First-principles data

## 4H-CSi, silicon vacancy defect adjacent to an interstitial hydrogen atom, 4H polytype, charge -1, spin 1, on the hexagonal site of Si, about C3v symmetry, nucleus: C with 4 Si at 1.88 to 1.90 Å, 2.97 Å from the atom with the most spin, mean of 6 alike
r2SCAN on HSE06 geometries results
remark: in a test radical the isotropic part was over 25% off the all-electron value
isotropic ¹³C hyperfine coupling a: 7.62 MHz
axial ¹³C hyperfine coupling b (A∥ = a + 2b): 2.17 MHz